{"formula": "4H-SiC", "case": "Cl_C-N_C associate, lowest-energy structure taken separately for each charge", "xc": "DFT-HSE06", "remark": "not checked against measurements", "trap level E_t − E_v (+1/0) [eV]": 2.55, "∂(ε(+1/0) − E_VBM)/∂P [meV/GPa]": 6, "∂(E_CBM − ε(+1/0))/∂P [meV/GPa]": -4}
{"formula": "reaction Pt(CH3)3(Cp)* + O* → Pt(CH2)(CH3)2(Cp)* + OH* on Pt(111)", "xc": "harmonic transition-state theory on optB88-vdW//rev-vdW-DF2", "remark": "the same calculation in rev-vdW-DF2 missed its lab check on barriers", "200 °C forward rate constant per site at unit coverages, log10(k/s⁻¹)": 0.3, "300 °C forward rate constant per site at unit coverages, log10(k/s⁻¹)": 2.4, "400 °C forward rate constant per site at unit coverages, log10(k/s⁻¹)": 3.9}
{"formula": "diamond cubic Si", "sg": "Fd-3m", "case": "Bi on Si's site next to Pt on Si's site, charge 0, spin 1/2, about Cs symmetry, nucleus: Si with 3 Si at 2.34 Å and 1 Bi at 2.62 Å, 4.34 Å from the atom with the most spin, mean of 2 alike", "xc": "DFT-HSE06", "remark": "the ground state is unsure; the isotropic part lacks core polarization", "isotropic hyperfine constant a(²⁹Si) [MHz]": -8.61, "²⁹Si anisotropic hyperfine parameter b (with A∥ = a + 2b) [MHz]": -4.36}
{"formula": "reaction Mo(N(CH3)2)2* → Mo(CH3NCH2)(N(CH3)2)* + H* on Mo/Si-terminated tetragonal MoSi2(110)", "xc": "rev-vdW-DF2", "remark": "the barrier may be too low, as DFT didn't follow the whole path", "length of the breaking C-H bond in the transition state [Å]": 1.63, "ν_imag of the transition state (magnitude, slab frozen) [cm-1]": 821, "Bader charge on the adsorbate in the transition state (net) [e]": -0.44, "ZPE correction to the forward barrier [eV]": -0.12}
{"formula": "amorphous ternary oxide containing indium and gallium in a mole ratio of 2 to 1", "case": "In atom (bonded to 6 O; 2.69 Å from the defect) at interstitial H (charge +1; as a hydroxyl; nearest metals Ga at 2.6 Å, In at 2.7 Å, In at 2.8 Å, In at 2.8 Å and Ga at 3.1 Å)", "xc": "DFT-r2SCAN", "remark": "not checked against measurements; a learned potential made the glass; without the cell's charged background, about 0.2 eV higher per unit of positive charge; with the core hole its sign may differ", "initial-state In 1s core-level binding energy shift relative to the In average in the defect-free film [eV]": 0.47, "initial-state contribution to the In 1s binding energy shift, referenced to the same atom with no defect present [eV]": 0.29}
{"formula": "clean Si0.5Ge0.5(100)-p(2×2) with buckled dimers", "case": "C atom (bonded to 2 C and N) of intact adsorbed aniline, surface coverage 0.82 nm⁻²", "xc": "r2SCAN ΔSCF on r2SCAN+rVV10 geometries", "remark": "one random arrangement of the alloy; less sure, as electrons probably drifted into a level that the hole pulls down", "C 1s binding energy (referenced to the vacuum level of the adsorbate-free surface, calibrated to one measured line) [eV]": 291.34}
{"formula": "vapor-phase protolysis Si(CH3)3(N(CH3)2) + HBr -> SiBr(CH3)3 + HN(CH3)2", "xc": "ωB97M-V//ωB97X-D3(BJ)", "ΔH of reaction at 298 K [kJ mol⁻¹]": -51.0, "reaction Gibbs free energy (T = 100 °C, p = 1 bar) [kJ mol⁻¹]": -56.9, "reaction Gibbs free energy (T = 200 °C, p = 1 bar) [kJ mol⁻¹]": -58.8, "reaction Gibbs free energy (T = 300 °C, p = 1 bar) [kJ mol⁻¹]": -60.6, "reaction Gibbs free energy (T = 400 °C, p = 1 bar) [kJ mol⁻¹]": -62.3}
{"formula": "amorphous In-Ga oxide (In:Ga = 1:1)", "case": "Ga atom (bonded to 4 O; to 5 O without the defect; 2.31 Å from the defect) at an O vacancy holding one H (charge +1; as H on metal; the missing O was bonded to 3 Ga; nearest metals Ga at 1.7 Å, Ga at 2.0 Å, Ga at 2.3 Å, Ga at 3.3 Å and In at 3.5 Å)", "xc": "DFT-r2SCAN", "remark": "such values missed their lab check; a learned potential made the glass", "⁷¹Ga quadrupole coupling C_Q (eQV_zz/h) [MHz]": -14.3, "quadrupolar asymmetry": 0.79}
{"formula": "Al dopant on the Hf site at the 180° (010) domain wall in orthorhombic Pca2_1 Hf0.5Zr0.5O2", "case": "in-register polar layers, tetragonal pattern unchanged, c-axis alternating cation layers, biaxial strain -1% normal to the polar axis, defect charge -1, non-polar parent-cell position (0, 0, 0), 1 defect/53 Å² of wall", "xc": "LDA on r2SCAN+rVV10 geometries", "remark": "not checked against measurements; uncorrected for its images' field, which can attract the wall", "absolute energy difference between the two domains [eV]": 0.001}
{"formula": "a 5-atom Mg cluster on Ru(0001), with a full layer of H in fcc hollows", "case": "lowest form found, unreacted with the surface", "xc": "r2SCAN+rVV10", "remark": "this method missed its lab check", "average adatom–adatom binding energy per atom of the cluster, isolated-adatom reference (positive = attractive) [eV]": 0.20, "reaction energy for cluster(N) → cluster(N−1) + isolated adatom, all adsorbed [eV]": 0.28, "formation energy per atom relative to the bulk metal [eV]": -0.01, "per-atom atomization energy of the supported cluster, to free atoms and the bare surface [eV]": 1.83, "E_3 + E_2 − E_N (adsorbed clusters, N the total number of atoms) [eV]": 0.09}
{"formula": "near-interface H interstitial in the o-HfO2(100)/a-Al2O3 stack", "case": "d = 3.6 Å from interface 1 into a-Al2O3, bonding: 1 O (q = +1), 2 Al (q = -1)", "xc": "DFT-HSE06", "remark": "one site in one model", "total spin magnetisation in charge state 0 [μB]": 1, "atomic charge of H in the intrinsic atomic orbital basis, charge state 0 [e]": 0.04, "highest Hirshfeld atomic spin density, on H, q = 0 [μB]": 0.40}
{"formula": "reconstructed clean β-Si3N4(0001) surface after adsorption of 9.3 HF molecules per nm²", "case": "removal of one surface atom as SiF4(g), cell area 1.50 nm²", "xc": "rev-vdW-DF2//r2SCAN+rVV10", "remark": "not checked against measurements; a rebuilt layer, which a real surface needn't reach; an upper bound", "minimum removal energy over the sites sampled, any ligands coming from the surface [eV]": 1.95}
{"formula": "gaseous Hf(vinyl)(NMe2)2", "case": "name: bis(dimethylamido)(vinyl)hafnium", "xc": "ωB97M-V//ωB97X-D3(BJ)", "remark": "not checked against measurements", "ionization energy (adiabatic) [eV]": 5.39}
{"formula": "unmodified TiN (100) surface", "case": "ordered monolayer of the alcohol C8H18O (R-OH → RO* + ½ H2, R = octyl), coverage 4.48 molecules nm⁻², 2 per surface cell", "xc": "rev-vdW-DF2", "count of tail torsion angles in the gauche state [per cell]": 0, "mean molecule–substrate bond count [per molecule]": 1, "mean bond length between adsorbate O and surface Ti [Å]": 1.84}
{"formula": "the reaction CoCl2* + Al* → AlCl* + CoCl* on Al/Co-terminated CoAl(110) precovered with 14.3 Al per nm²", "case": "0.91 nm² cell", "xc": "rev-vdW-DF2", "remark": "this method missed its lab check on clean surfaces' barriers; an adsorbed state may be short-lived; it may split as it lands; the barrier may be too low, as DFT didn't follow the whole path; DFT didn't follow the whole path", "activation barrier with respect to the separately adsorbed reactants [eV]": 0.06}
{"formula": "RuH2(PF3)3 adsorbed on Al/Ru-terminated RuAl(110)", "xc": "rev-vdW-DF2", "remark": "some starts fell apart, so it may be short-lived", "longest Ru-H bond length in the adsorbate [Å]": 1.91}
{"formula": "Zn diffusion along the symmetrical [1-10] tilt boundary (Σ = 3, (112) boundary plane) in body-centred cubic Mo", "xc": "RPBE", "remark": "the same calculation in r2SCAN missed its lab check", "migration energy of the substitutional zinc–molybdenum vacancy complex along [1-10] [eV]": 1.41, "migration energy of the substitutional zinc–molybdenum vacancy complex along [11-1] [eV]": 1.19}
{"formula": "amorphous InGaZnO4 of low density (4.75 g/cm³)", "case": "In atom (neighbours O at 2.10, 2.13, 2.16, 2.25 and 2.39 Å; nearest metal Zn at 3.19 Å; 3.67 Å from the defect) at an O vacancy (charge +1; the missing O was bonded to 1 In, 1 Ga and 2 Zn; nearest metals Ga at 2.0 Å, In at 2.1 Å, Zn at 2.7 Å, Zn at 2.8 Å and In at 3.3 Å)", "xc": "LAK on r2SCAN geometries", "remark": "not checked against measurements; a learned potential made the glass; the isotropic part lacks core polarization; this form is never the stable one in HSE06", "¹¹⁵In Fermi contact hyperfine coupling [MHz]": 696, "¹¹⁵In A-tensor principal value (smallest by absolute value) [MHz]": 663, "¹¹⁵In A-tensor principal value (middle by absolute value) [MHz]": 667, "largest-magnitude eigenvalue of the In-115 hyperfine matrix [MHz]": 756}
{"formula": "formation of cyclo[CH(SiCl)CHCHCHCH]* and Cl* from cyclo[CH(SiCl2)CHCHCHCH]* on the Ti5Si3(0001) facet with Si/Ti termination", "xc": "harmonic transition-state theory on r2SCAN+rVV10//rev-vdW-DF2", "remark": "the same calculation in rev-vdW-DF2 missed its lab check on barriers; run without spin, with rev-vdW-DF2's change with spin added; the program warned about an electronic state; the path may rise further; only an estimate, as no saddle converged", "base-10 logarithm of the per-site reverse rate constant in s⁻¹ at 300 °C and unit coverages": 3.0}
{"formula": "extra carbon atom in an interstitial position near the SiO2/SiC(11-20) boundary (4H polytype)", "case": "amorphous SiO2 side of interface 1, depth 4.7 Å, bound to 2 O and 1 Si in the +2 charge state, 1 O and 2 Si in the -2 state", "xc": "DFT-r2SCAN", "remark": "one site in one model; includes a wider rearrangement of the stack; the defect moves or rebonds away from this site; not converged with the cell's size; its depth differs with its charge; the same calculation in HSE06 missed its lab check", "effective Hubbard correlation energy U of the defect at charge 0 [eV]": 1.81}
{"formula": "bare Ni(111)", "case": "ordered monolayer of the phosphonic acid C8H19O3P (R-PO(OH)2 → RPO3H* + ½ H2, R = octyl), 4.81 molecules per nm², 1 per cell", "xc": "BEEF-vdW on rev-vdW-DF2 geometries", "remark": "not checked against measurements", "grafting energy per molecule from the vapour onto the ungrafted surface (favourable when negative) [eV]": -1.59, "bare-substrate work function [eV]": 5.28}
{"formula": "abstraction reaction RhH(CO)4 + NH2 → Rh(CO)4 + NH3 in the gas phase", "xc": "ωB97X-D3(BJ)", "entropy of activation at 298 K and 1 bar (doublet pathway, from separated reactants) [J/(mol K)]": -119.7, "vibrational zero-point component of Δ‡H on the doublet PES referenced to the separated reactants [kJ mol⁻¹]": 4.5}
{"formula": "alpha-GaN", "case": "Cd_Ga-P_N associate, charge 0, spin 1/2, about Cs symmetry, nucleus: Ga with 3 N at 1.92 to 1.94 Å and 1 P at 2.22 Å, 2.22 Å from the atom with the most spin, mean of 2 alike", "xc": "r2SCAN on HSE06 geometries", "⁶⁹Ga quadrupolar coupling constant C_Q [MHz]": 9.84, "site spin magnetisation (Voronoi-cell integration) [electrons]": 0.004}
{"formula": "Si(001)-(2×1):H at an in-plane strain of +3.0%", "case": "neutral S atom on Si's site, surface supercell of 2.51 nm²", "xc": "rev-vdW-DF2//r2SCAN+rVV10", "remark": "r2SCAN+rVV10 missed its lab check; includes a rearrangement of the surface; may include the trapping of the dopant's carrier", "E_seg, 9th → 2nd layer (negative if favorable) [eV]": -0.24, "third-layer segregation energy between the dimer rows, referenced to the ninth layer, negative if favourable [eV]": 0.17, "fourth-layer segregation energy between the dimer rows, referenced to the ninth layer, negative if favourable [eV]": 0.21}